Computed values

Task: estimate the time-dependent LDA result for BeLi₂Cl₄ in I4̄2m.
Answer: main peak of electron energy loss by TDDFT 20.0 eV

Q: What does time-dependent LDA give for Os₃Tc in P6₃/mmc?
A: The main peak of electron energy loss by TDDFT is 30.8 eV.

Task: estimate the time-dependent r2SCAN result for AlBe₄Pt in F4̄3m.
Answer: main peak of electron energy loss by TDDFT 20.9 eV

Q: What does time-dependent LDA give for RaH₂ in P4/nmm?
A: The main peak of electron energy loss by TDDFT is 23.2 eV.

Q: What does time-dependent r2SCAN give for lithium aluminum disulfide (LiAlS₂) in Pna2₁?
A: The main peak of electron energy loss by TDDFT is 18.0 eV.

Task: estimate the time-dependent LDA result for Pt₄RuNbSi in P4/mmm.
Answer: main peak of electron energy loss by TDDFT 27.2 eV

Q: What does time-dependent LDA give for rhombohedral molybdenum diboride?
A: The main peak of electron energy loss by TDDFT is 25.7 eV.

Q: What does time-dependent LDA give for rocksalt zirconium nitride in Fm3̄m?
A: The main peak of electron energy loss by TDDFT is 21.8 eV.